formula, space group, system, experimental value, method, result
CaAuO2, C2/m, on the lattice of SrAuO2, -, TASK, theoretical lowest direct band-gap energy E_dir 2.254 eV
SnS, Cmc21, -1.5% biaxial strain in the (001) plane, "unstrained SnS (orthorhombic, Pnma): smallest direct gap 1.3 eV (bulk)", DFT-HSE06, theoretical lowest direct band-gap energy E_dir 1.612 eV
Rb₃K₃TeS₂Se₃, "R3, No. 146", +0.75% strain applied along the [1-100] axis, -, AM05, theoretical lowest direct band-gap energy E_dir 1.129 eV
Be₅Se₂Te₃, "I-4m2, No. 119", -, -, DFT-HSE06, theoretical lowest direct band-gap energy E_dir 2.696 eV; harmonic average of the effective mass of holes over crystal directions 0.330 m_0
ZnGeO3, R-3c, -, -, DFT-r2SCAN, theoretical lowest direct band-gap energy E_dir 1.959 eV
NaLiRb₂S₂, "C2, No. 5", -, -, DFT-HSE06, theoretical lowest direct band-gap energy E_dir 2.936 eV
Zr₂S₃Se, "Pm, No. 6", -, -, rVV10, theoretical lowest direct band-gap energy E_dir 0.575 eV
La₄Se₃SCl₄, "Pm, No. 6", (001)-plane biaxial strain: +1.2%, -, optB88-vdW, theoretical lowest direct band-gap energy E_dir 1.452 eV